{"compound": "Zn₃SeTeS", "space_group": "Cc, no. 9", "method": "DFT-LDA", "remark": "doubtful: it includes the strain energy of another functional's geometry", "mixing energy relative to Zn₃SeTe₂ and Zn₃SeS₂ in the Cc structure [meV per atom]": 19.83}